- Sc2Ge4TaNbO16 in C2, no. 5: GGA-PBEsol volume 10.0 Å³/atom
- Sb4Se3Te3 in Pm, no. 6, freestanding sheet, layer count 1: MACE-MPA-0+D3(BJ) (machine-learned potential) formation energy -0.12 eV/atom
- Ni2Si(010) in Pnma, no. 62, d_slab = 3.7 Å: GGA-PBEsol surface energy 2.22 J/m2
- Hf2Ga in I4/mcm, (101) surface, 4.2 Å film: GGA-PBE surface energy 1.77 J/m2
- TiZrN2 in R-3m, no. 166: RPBE density of states within about 0.4 eV of the Fermi level 0.386 states/eV per atom
- Si3Ge(010) in Imm2, no. 44, hydrogen-terminated film, 6.4 Å thick: GGA-PBE surface energy relative to the bulk and H2 molecules 0.183 J/m²
- MoW2Si6 in C2/m, no. 12: SevenNet-0 (machine-learned potential) bulk modulus 215 GPa
- WC-type NbN(11-20), d_slab = 7.4 Å: GGA-PBEsol surface energy 3.21 J/m2